First-principles data

Calculations on the recoil ejection of F from the surface of Si(100)-(2×1), with one OH and one H on each dimer, and every OH on the same side of the row, then modified (OH replaced by F: 2.5 per nm²) (kick along the outward normal to the F atom, which has 1 F-Si bond to the surface and lies 0.60 Å below the highest atom, 1.18 nm² cell at 0 K) with r2SCAN molecular dynamics (remark: this method missed its lab check on differences between elements' cohesive energies; from the kinematics of one elastic head-on hit from behind, so not a sputtering threshold) yield a minimum incident He ion energy to reach the recoil threshold of 11.7 eV, a minimum incident Ne ion energy to reach the recoil threshold of 6.70 eV, a minimum incident Ar ion energy to reach the recoil threshold of 7.67 eV, a minimum incident Kr ion energy to reach the recoil threshold of 11.1 eV, a minimum incident Xe ion energy to reach the recoil threshold of 15.2 eV and a minimum incident electron energy to transfer the threshold recoil energy of 55.0 keV.
Calculations on the recoil ejection of Cl from the surface of (110)-oriented tungsten with 1.2 × 10¹⁴ chlorine atoms/cm² added to its bare surface (kick along the outward normal to the Cl atom, which has 3 Cl-W bonds to the surface and is outermost, 0.85 nm² cell at 0 K) with r2SCAN molecular dynamics (remark: this method missed its lab check on differences between elements' cohesive energies; from the kinematics of one elastic head-on hit from behind, so not a sputtering threshold) yield a minimum incident He ion energy to reach the recoil threshold of 11.8 eV, a minimum incident Ne ion energy to reach the recoil threshold of 4.67 eV, a minimum incident Ar ion energy to reach the recoil threshold of 4.33 eV, a minimum incident Kr ion energy to reach the recoil threshold of 5.16 eV, a minimum incident Xe ion energy to reach the recoil threshold of 6.44 eV and a minimum incident electron energy to transfer the threshold recoil energy of 65.5 keV.